non-crystalline SiO$_{2}$ with 4.1 F atoms per square nanometre, etch step (*O)2SiF2 + Cl(g) → (*O)SiClF2 + *O• (Cl• breaking the Si-O back bond, from the Si side), site with one Si atom initially bonded to two F (1.56, 1.58 Å) and two O (1.60, 1.61 Å), 1.45 nm² surface cell / HSE06-D3(BJ)//r2SCAN+rVV10 with a CCSD(T) cluster correction (remark: this method missed its lab check on barriers; a lower path may exist; one patch of a glass that a learned potential made; one site of one small amorphous model; semilocal DFT tends to lower or remove radicals' barriers; the surface is metastable, as it has a lower form; without the halogen atom's spin-orbit coupling) / transition-state energy relative to the separated reactants 2.06 eV